crystal	space group	method	density of states within about 0.4 eV of the Fermi energy [states/eV per atom]
CN₂Nb₂Ta	P3m1	SCAN	0.376
Al₃C₃In	P6̄m2	PBEsol	0.258